PBEsol on HSE06 geometries predicts that F incorporated on the O sublattice complexed with Ca incorporated on the Al sublattice (F_O–Ca_Al) in alpha-Al2O3 (charge +2, spin 1, about C1 symmetry, nucleus: F with 2 Al at 1.84 to 2.01 Å and 1 Ca at 2.10 Å, part of the defect, 5.7 Å from the atom with the most spin) (remark: in a test radical the isotropic part was over 25% off the all-electron value) has an isotropic ¹⁹F hyperfine coupling constant of -0.71 MHz and a ¹⁹F axial hyperfine parameter (A∥ − a_iso)/2 of 0.53 MHz.